TaWIr₆ in P4/mmm, #123 was studied in DFT-PBEsol (remark: without LO-TO splitting), where its highest phonon wavenumber at q = 0 (without LO–TO splitting) equals 208 cm-1.
Within DFT-PBEsol, CaGeF6 in R-3m (remark: without LO-TO splitting) is found to have a highest phonon wavenumber at q = 0 (without LO–TO splitting) of 629 cm-1.
In2TeS4 in C2/m (-1.5% biaxial strain in the (001) plane) was studied in r2SCAN+D3(BJ) (remark: without LO-TO splitting), where its highest phonon wavenumber at q = 0 (without LO–TO splitting) equals 356 cm-1.
K₂ThCl₄IBr in Cm, #8 was studied in DFT-r2SCAN (remark: without LO-TO splitting), where its highest phonon wavenumber at q = 0 (without LO–TO splitting) equals 292 cm-1.